K2Co(SeO4)2·2H2O [P-1] by r²SCAN+U -> hydrostatic pressure coefficient of the energy gap 12.2 meV/GPa, computed V(dE_g/dV) -0.37 eV, computed volume deformation potential of the minimum direct band gap -0.36 eV, logarithmic volume derivative of the magnetic moment 0.00, bulk modulus 30.1 GPa
Pt2Sn2VY [Pmn2_1] by DFT-r2SCAN -> hydrostatic pressure coefficient of the energy gap 0.2 meV/GPa, computed V(dE_g/dV) -0.02 eV, computed volume deformation potential of the minimum direct band gap -0.75 eV, bulk modulus 125 GPa
Ca2P3Zn2 [C2/m] by DFT-r2SCAN -> hydrostatic pressure coefficient of the energy gap -9.3 meV/GPa, computed V(dE_g/dV) 0.64 eV, computed volume deformation potential of the minimum direct band gap 0.60 eV, bulk modulus 68.3 GPa
La2N4W [Fddd] by DFT-r2SCAN -> hydrostatic pressure coefficient of the energy gap 5.4 meV/GPa, computed V(dE_g/dV) -0.63 eV, computed volume deformation potential of the minimum direct band gap -1.25 eV, bulk modulus 117 GPa
Br5CoCs3 [I4/mcm] by r²SCAN+U+rVV10 -> hydrostatic pressure coefficient of the energy gap -64.9 meV/GPa, computed V(dE_g/dV) 0.93 eV, computed volume deformation potential of the minimum direct band gap 0.81 eV, logarithmic volume derivative of the magnetic moment 0.00, bulk modulus 14.3 GPa
La2O10Te2W [C2/c] by DFT-r2SCAN -> hydrostatic pressure coefficient of the energy gap -23.9 meV/GPa, computed V(dE_g/dV) 1.93 eV, computed volume deformation potential of the minimum direct band gap 1.80 eV, bulk modulus 80.8 GPa
Ni2ScSn2V [Pmn2_1] by DFT-r2SCAN -> hydrostatic pressure coefficient of the energy gap -0.6 meV/GPa, computed V(dE_g/dV) 0.07 eV, computed volume deformation potential of the minimum direct band gap -0.22 eV, bulk modulus 125 GPa
KCuPO4 (potassium copper phosphate) [P2_1] by DFT-r2SCAN -> hydrostatic pressure coefficient of the energy gap 33.3 meV/GPa, computed V(dE_g/dV) -1.75 eV, computed volume deformation potential of the minimum direct band gap -1.74 eV, logarithmic volume derivative of the magnetic moment -0.05, bulk modulus 52.4 GPa
FeLa3O6 [Cmc2_1] by r²SCAN+U -> hydrostatic pressure coefficient of the energy gap -5.9 meV/GPa, computed V(dE_g/dV) 0.73 eV, computed volume deformation potential of the minimum direct band gap 1.69 eV, logarithmic volume derivative of the magnetic moment 0.02, bulk modulus 122 GPa
BaCdOSe [P6_3mc] by r²SCAN+rVV10 -> hydrostatic pressure coefficient of the energy gap 48.7 meV/GPa, computed V(dE_g/dV) -2.55 eV, computed volume deformation potential of the minimum direct band gap -2.55 eV, bulk modulus 52.3 GPa
PSY [Pnma] by DFT-r2SCAN -> hydrostatic pressure coefficient of the energy gap -25.6 meV/GPa, computed V(dE_g/dV) 2.18 eV, bulk modulus 85.3 GPa
Ba3NaO20Si6Y3 [Ama2] by DFT-r2SCAN -> hydrostatic pressure coefficient of the energy gap 44.9 meV/GPa, computed V(dE_g/dV) -4.24 eV, computed volume deformation potential of the minimum direct band gap -4.11 eV, bulk modulus 94.5 GPa
F2O6P2Ti [P-3] by r²SCAN+rVV10 -> hydrostatic pressure coefficient of the energy gap 56.6 meV/GPa, computed V(dE_g/dV) -1.61 eV, computed volume deformation potential of the minimum direct band gap -1.19 eV, bulk modulus 28.5 GPa
Ba2YMnS5 [Cmc21] by r²SCAN+rVV10 -> hydrostatic pressure coefficient of the energy gap -1.1 meV/GPa, computed V(dE_g/dV) 0.05 eV, computed volume deformation potential of the minimum direct band gap -0.16 eV, logarithmic volume derivative of the magnetic moment -0.03, bulk modulus 43.4 GPa
Br3ClK2Zn [P2_1/m] by r²SCAN+rVV10 -> hydrostatic pressure coefficient of the energy gap -35.5 meV/GPa, computed V(dE_g/dV) 0.50 eV, computed volume deformation potential of the minimum direct band gap 0.44 eV, bulk modulus 14.2 GPa
K3O4Sb [P2/c] by DFT-r2SCAN -> hydrostatic pressure coefficient of the energy gap 93.9 meV/GPa, computed V(dE_g/dV) -5.21 eV, computed volume deformation potential of the minimum direct band gap -5.75 eV, bulk modulus 55.6 GPa
tetragonal arsenic anhydride by DFT-r2SCAN -> hydrostatic pressure coefficient of the energy gap 82.9 meV/GPa, computed V(dE_g/dV) -9.11 eV, computed volume deformation potential of the minimum direct band gap -9.11 eV, bulk modulus 110 GPa; vs experiment: As2O5 (P212121): bulk modulus = 78.1 GPa
KRbSb2Zn2 [P-3m1] by r²SCAN+rVV10 -> hydrostatic pressure coefficient of the energy gap 129 meV/GPa, computed V(dE_g/dV) -3.37 eV, computed volume deformation potential of the minimum direct band gap -3.37 eV, bulk modulus 26.0 GPa
Na2CdCl4 [Pbam] by DFT-r2SCAN -> hydrostatic pressure coefficient of the energy gap 44.5 meV/GPa, computed V(dE_g/dV) -1.27 eV, computed volume deformation potential of the minimum direct band gap -1.26 eV, bulk modulus 28.6 GPa
Ba3Cl2Dy2O5 [I4/mmm] by DFT-r2SCAN (remark: 4f levels left out) -> hydrostatic pressure coefficient of the energy gap -18.8 meV/GPa, computed V(dE_g/dV) 1.33 eV, computed volume deformation potential of the minimum direct band gap 1.27 eV, bulk modulus 70.5 GPa
CdGa2SnAs4 [I-42m] by r²SCAN+rVV10 -> hydrostatic pressure coefficient of the energy gap 85.2 meV/GPa, computed V(dE_g/dV) -5.57 eV, computed volume deformation potential of the minimum direct band gap -5.57 eV, bulk modulus 65.4 GPa
K9Y3Si12O32F2 [P-1] by DFT-r2SCAN -> hydrostatic pressure coefficient of the energy gap 66.7 meV/GPa, computed V(dE_g/dV) -3.87 eV, computed volume deformation potential of the minimum direct band gap -3.88 eV, bulk modulus 58.1 GPa
YAgHfS4 [Imma] by DFT-r2SCAN -> hydrostatic pressure coefficient of the energy gap -48.3 meV/GPa, computed V(dE_g/dV) 3.27 eV, computed volume deformation potential of the minimum direct band gap 3.27 eV, bulk modulus 67.7 GPa
Bi2SSe2 [R3m] by r²SCAN+rVV10 -> hydrostatic pressure coefficient of the energy gap -139 meV/GPa, computed V(dE_g/dV) 4.27 eV, computed volume deformation potential of the minimum direct band gap 4.27 eV, bulk modulus 30.7 GPa